Computed values

* Sn$_3$O$_4$F$_4$ (#14), H interstitial: the study of a defect in DD-RSH-CAM (with r²SCAN+rVV10's lattice and size correction) H⁺ interstitial formation energy for E$_F$ at the top of the valence band (DD-RSH-CAM, chemical potential set by H$_2$ gas) -4.82 eV
* ordered Na$_3$Mg$_{0.5}$Cd$_{1.5}$SbO$_6$ (#3), H interstitial: the study of a defect in DD-RSH-CAM (with r²SCAN's lattice and size correction) H⁺ interstitial formation energy for E$_F$ at the top of the valence band (DD-RSH-CAM, chemical potential set by H$_2$ gas) -2.75 eV
* InSb$_3$O$_6$(PO$_4$)$_2$ (#166), H interstitial: the study of a defect in DD-RSH-CAM (with r²SCAN+rVV10's lattice and size correction) H⁺ interstitial formation energy for E$_F$ at the top of the valence band (DD-RSH-CAM, chemical potential set by H$_2$ gas) -4.61 eV
* SbO(PO$_4$) (#15), H interstitial: the study of a defect in DD-RSH-CAM (with r²SCAN+rVV10's lattice and size correction) H⁺ interstitial formation energy for E$_F$ at the top of the valence band (DD-RSH-CAM, chemical potential set by H$_2$ gas) -4.50 eV
* CdAs$_2$O$_6$ (cadmium metaarsenate) (#193), H interstitial: the study of a defect in DD-RSH-CAM (with r²SCAN+rVV10's lattice and size correction) H⁺ interstitial formation energy for E$_F$ at the top of the valence band (DD-RSH-CAM, chemical potential set by H$_2$ gas) -3.65 eV
* ordered Mg$_{0.8}$Cd$_{0.2}$O (#12), H interstitial: the study of a defect in DD-RSH-CAM (with r²SCAN's lattice and size correction) H⁺ interstitial formation energy for E$_F$ at the top of the valence band (DD-RSH-CAM, chemical potential set by H$_2$ gas) -2.19 eV
* LiAs3O8 (P21/c), interstitial H: the study of a defect in DD-RSH-CAM (with r²SCAN+rVV10's lattice and size correction) H⁺ interstitial formation energy for E$_F$ at the top of the valence band (DD-RSH-CAM, chemical potential set by H$_2$ gas) -3.00 eV
* Li2Sn3O7 (C2), interstitial H: the study of a defect in DD-RSH-CAM (with r²SCAN+rVV10's lattice and size correction) H⁺ interstitial formation energy for E$_F$ at the top of the valence band (DD-RSH-CAM, chemical potential set by H$_2$ gas) -4.06 eV
* Na2HgGeO4 (Pmn21), H interstitial: the study of a defect in DD-RSH-CAM (with r²SCAN's lattice and size correction) H⁺ interstitial formation energy for E$_F$ at the top of the valence band (DD-RSH-CAM, chemical potential set by H$_2$ gas) -3.44 eV
* Hf$_5$Sn$_7$O$_{24}$ (hafnium tin oxide) (#3), H interstitial: the study of a defect in DD-RSH-CAM (with r²SCAN+rVV10's lattice and size correction) H⁺ interstitial formation energy for E$_F$ at the top of the valence band (DD-RSH-CAM, chemical potential set by H$_2$ gas) -3.43 eV
* Li$_5$Cd$_2$GaGe$_2$O$_{10}$ (#4), H interstitial: the study of a defect in DD-RSH-CAM (with r²SCAN's lattice and size correction) H⁺ interstitial formation energy for E$_F$ at the top of the valence band (DD-RSH-CAM, chemical potential set by H$_2$ gas) -3.43 eV
* AlSbO$_4$ (aluminum antimonate) (#113), H interstitial: the study of a defect in DD-RSH-CAM (with r²SCAN+rVV10's lattice and size correction) H⁺ interstitial formation energy for E$_F$ at the top of the valence band (DD-RSH-CAM, chemical potential set by H$_2$ gas) -3.26 eV